First-principles data

ErSCl [No. 59] was studied in r2SCAN+rVV10, where its mean Bader charge (Er) equals 2.04 e, its mean Bader charge (S) equals -1.31 e and its mean Bader charge (Cl) equals -0.73 e.